First-principles data

Formula	Symmetry	System	Theory	Remark	Result
CdHg2Te5Zn2	R3m, rhombohedral	-	MS2	doubtful: the gap is so narrow that the bands may be crossed or inverted	calculated lowest direct bandgap 0.123 eV
AgAlSe4Si	I-4, tetragonal	+2% uniaxial strain parallel to [001]	HISS	-	calculated lowest direct bandgap 3.688 eV
CaP2Ru2	I4/mmm, tetragonal	-	PBEsol	-	θD from elastic constants 495.2 K
CuNCO	Cmcm	-	SCAN+rVV10	-	harmonic average of the effective mass of holes over crystal directions 1.109 m₀